Computed values

Calculations on Ge1 S2 Sb2 Te2 [Cm] with DFT (LDA) (remark: without LO-TO splitting) yield a highest phonon wavenumber at q = 0 (without LO–TO splitting) of 297 1/cm.